{"compound": "sinoite (N2OSi2)", "system": "complex formed by a F-for-O substitution and a Si vacancy (F_O–V_Si), C1-symmetric defect with net charge -2", "method": "HSE06 at r2SCAN's lattice", "F–Si bond length at the defect [Å]": 1.575}
{"compound": "free-standing (-111) slab of monoclinic (P21/c) HfO2 with 6 cation layers", "system": "bare, doped with 2 N for O and 1 O vacancy per 44 Å² cell, dopants in the second cation layer", "method": "r2SCAN+rVV10", "remark": "not checked against measurements; includes a move of the O vacancy to the surface", "smallest nitrogen–nitrogen spacing [Å]": 3.31, "d_min(N–V_O) [Å]": 2.96, "avg. bond-vector change (far from dopants) [Å]": 0.05}
{"compound": "pristine am-Al2O3 surface", "system": "surface Al atom (bonded to 3 O, and to Cl of the adsorbate; 0.2 Å below the adsorbate-free surface's top heavy atom) beside intact adsorbed BCl3, adsorption density 0.90 nm⁻²", "method": "PBEsol ΔSCF on r2SCAN+rVV10 geometries", "remark": "its lab check passed, but had no case like this; one small patch, and a learned potential made the glass; its calibration, in a metal, may not carry over; at best metastable, as a reacted form is lower; a bond of the surface opens", "binding energy E_b of the aluminum 2p3/2 level with respect to the vacuum level of the surface without adsorbates (calibrated to one measured line) [eV]": 79.30}
{"compound": "HI decomposition (HI* → H* + I*) over F-modified Ir(111) with 13.6 F adatoms per nm²", "system": "lateral cell area: 1.03 nm²", "method": "rev-vdW-DF2", "remark": "not checked against measurements; an adsorbed state may be short-lived", "reaction energy at infinite separation of the adsorbed species [eV]": -0.55}